## θ-TaN(0001), with a full layer of NH in the places of the next N, surface N atom (bonded to 3 Ta, and to Ta of the adsorbate; 0.1 Å above the adsorbate-free surface's top heavy atom) beside the adsorbed product of the step N-TaCl4* + H → N-TaCl3* + HCl (earlier: TaCl5 binds at N-H and loses Cl as HCl), adsorbate coverage of 1.12 per nm²
r2SCAN+rVV10 results
remark: an idealized termination; the program warned about the relaxation's electronic state; the product may have lower forms
distance from N to its nearest bonded Ta neighbour: 2.07 angstrom
maximum N–Ta bond length: 2.16 angstrom
bond length between surface N and adsorbate Ta: 1.95 angstrom